Computed values

crystal; case; functional; remark; activation barrier from reactants adsorbed at infinite separation [eV]
conversion of the ring substituent CH(CH₃)₂ to CH(CH₂)(CH₃) in adsorbed cyclo[C(CH(CH₃)₂)CHCC(CH₃)(O)CHCH] by O*, with formation of OH*, on Ru(101̄5); -; rev-vdW-DF2; this method missed its lab check; 1.39
reaction Co(acac)3* + H* → Co(acac)2* + Hacac* on Co/Si-terminated CoSi(100); Hacac: acetylacetone (enol), acac: acetylacetonate; r2SCAN+rVV10//rev-vdW-DF2; "the same calculation in rev-vdW-DF2 missed its lab check; the energy of spin polarization is rev-vdW-DF2's; the saddle is only one stage's, and another may be higher; DFT didn't follow the whole path; the slab's lower magnetic state isn't used"; 1.09
reaction Hf(N(CH3)2)(NH2)* + H* → Hf(NH2)* + HN(CH3)2* on Hf/N-terminated HfN(100); -; rev-vdW-DF2; "this method missed its lab check; the program warned about an electronic state; the saddle is only one stage's, and another may be higher; DFT didn't follow the whole path"; 2.58
the reaction Zn(C2H5)2* + MoOF4* → Zn(C2H5)2F* + MoOF3* on Mo(110); -; optB88-vdW//rev-vdW-DF2; "the same calculation in rev-vdW-DF2 missed its lab check; the barrier may be too low, as DFT didn't follow the whole path"; 0.30
reaction SiH4* + Cl* → SiH3* + HCl* on Si-terminated C54-TiSi2(111) precovered with 10.3 Cl per nm²; slab cell with a surface area of 1.36 nm²; RPBE//rev-vdW-DF2; "the surface itself rearranges; the layer rearranges into a lower form than its reference; the layer has a lower arrangement that the search missed; the layer rearranges into a higher form than its reference, and a lower one may exist; may include a further rebuilding of the surface; a lower path may have been missed; only an estimate, as no saddle converged"; 2.72
the reaction CHCHCHCCHO* + O* → CHCHCHCCO* + OH* on Cu(111); -; RPBE//rev-vdW-DF2; -; 1.51
reaction Al(N(CH3)2)2* + TiCpCl3* → Al(N(CH3)2)2Cl* + TiCpCl2* on Al-terminated γ-TiAl(110); -; rev-vdW-DF2; "this method missed its lab check; close to its periodic image, so may depend on the cell's size; a lower minimum lies just before the saddle; the top lies below the separated reactants or products"; -0.32
*MoO₂Br₂ + *H → *MoO₂Br + *HBr on MoSi₂(101̄1) (hexagonal, Si-terminated); -; RPBE//rev-vdW-DF2; -; 1.32
cyclo[CCHCH₂CHCHCHCH₂CH](ads) + O(ads) → cyclo[CCCH₂CHCHCHCH₂CH](ads) + OH(ads) on Rh(111); -; optB88-vdW//rev-vdW-DF2; the same calculation in rev-vdW-DF2 missed its lab check; 1.35
*IrF₅ + *AlH₃F → *IrHF₅ + *AlH₂F on the mixed Al/Ir-terminated IrAl(110) surface; -; r2SCAN+rVV10//rev-vdW-DF2; "the same calculation in rev-vdW-DF2 missed its lab check; only an estimate, as no saddle converged"; 1.16
RuF₅* + SiI₃* → RuF₄* + SiFI₃* on Ru/Si-terminated RuSi(110) (CsCl-type); -; rev-vdW-DF2; "this method missed its lab check; only an estimate, as no saddle converged; further bonds break past the saddle"; 0.51
cyclo[CH(O)CHCHCHCH](ads) + O(ads) → cyclo[CCHCH(O)CHCH](ads) + OH(ads) on Ir(211); -; RPBE//rev-vdW-DF2; a much lower path may exist; 2.51
reaction of adsorbed Nb(CH₃)₂ with adsorbed H to form adsorbed Nb(CH₃) and adsorbed CH₄ on the Si-terminated (101̄2) facet of NbSi₂; -; r2SCAN+rVV10//rev-vdW-DF2; "the same calculation in rev-vdW-DF2 missed its lab check; a bond is so stretched that an adsorbate may be little more than its pieces; the surface itself rearranges; the saddle is only one stage's, and another may be higher; the path may not begin at the reactant's pose; DFT didn't follow the whole path"; 1.03
step in which adsorbed CH₂CHCH₂ and adsorbed O react to give adsorbed CH₂CHCH and adsorbed OH on Co(0001); -; r2SCAN+rVV10//rev-vdW-DF2; the same calculation in rev-vdW-DF2 missed its lab check; 1.03
elementary step SiCl* + H* → HCl* + Si* on NiSi(111) with mixed Ni/Si termination; -; RPBE//rev-vdW-DF2; -; 1.76
Al-to-Ti transfer of CH₃CH(CH₂)CH₃ on Al-terminated Al₃Ti(110) (Al(CH₃CH(CH₂)CH₃)3Cl* + Ti(CH₃)Cl₂* → Al(CH₃CH(CH₂)CH₃)2Cl* + Ti(CH₃CH(CH₂)CH₃)(CH₃)Cl₂*); -; RPBE//rev-vdW-DF2; -; 1.43